Task: estimate the DFT-r2SCAN result for Ge$_{\mathrm{As}}$ (site 5 of 6) in In$_{3}$Ga$_{4}$PAs$_{6}$ [No. 8] (with 8.33% germanium).
Answer: lattice constant a 18.12 Å, cell parameter along the b axis 4.079 Å, cell parameter along the c axis 10.12 Å and ΔV/V (per-atom volumes) -0.009 %

Task: estimate the DFT-PBEsol result for In$_{\mathrm{Ga}}$ (9-fold site) in MnGa$_{5}$ [No. 140] (substituted fraction x = 1/20).
Answer: substitutional energy 0.31 eV

Q: What does DFT-PBEsol give for ZrPtNi3Pd [R3m]?
A: The volume is 13.4 Å³/atom.

Task: estimate the PBEsol+DMFT result for infinite-layer CaCuO$_{2}$.
Answer: largest long-lived d-shell local moment in the paramagnetic state 0.217 μ_B and largest unscreened (instantaneous) d-shell local moment 0.788 μ_B